RhPS [Pca21] | r2SCAN+rVV10 | V/N: 15.0 Å³ per atom
Bi4Ni6O19 [I23, #197] | r2SCAN meta-GGA | V/N: 10.7 Å³ per atom
Ni2Hf2GeTe5 [R-3m] | r2SCAN+rVV10 | V/N: 24.5 Å³ per atom
Th2TcFe [Amm2, #38] | r2SCAN meta-GGA | V/N: 23.1 Å³ per atom